{"formula": "In2AlPSb2", "sg": "P3m1", "xc": "PET-MAD-S 1.6 (machine-learned potential)", "volume [Å³/atom]": 30}
{"formula": "InAlPAs", "sg": "P3m1", "case": "(11-20) surface, 8.2 Å film", "xc": "PBE", "ionization energy [eV]": 5.3}
{"formula": "Si", "case": "film, in (001) orientation,, about 10 Å thick", "xc": "PBEsol", "remark": "doubtful", "N(E) within ~0.2 eV of EF [states/eV per atom]": 0.388}
{"formula": "Ta2VN3", "sg": "P-62m", "xc": "PBEsol", "cell length a [Å]": 5.077, "unit cell dimension c [Å]": 2.861, "crystal density [g cm⁻³]": 11.83, "mean distance to the closest neighbouring atom [Å]": 1.992, "minimum atomic pair distance r_min [Å]": 1.918}